Computed values

| Compound | Space group | System | Theory | Remark | Maximum zone-center phonon frequency (no LO-TO splitting) [1/cm] |
|---|---|---|---|---|---|
| HfAl | P4/mmm | fixed TiAl cell | PET-MAD-S 1.6 (machine-learned potential) | without LO-TO splitting | 354 |
| ScYAl2O6 | I-42m | - | MACE-MPA-0 (machine-learned potential) | without LO-TO splitting | 795 |